First-principles data

Cl-for-Si substitution at the CSL interface of tetragonal WSi2(110) and TiN(111) (Ti-terminated), one impurity atom per 0.71 nm², near-coincidence match of 4:9 surface cells, in-plane rotation 0.2°, misfit accommodated by straining TiN 1.2% and 0.4%; DFT-r2SCAN (remark: not checked against measurements; an idealized interface, with no sites tried inside the TiN; the conductor would break within itself first); free-surface segregation energy E_seg^FS (solute on the TiN fracture surface, referenced to a substitutional site in bulk WSi2, negative if bound) -6.79 eV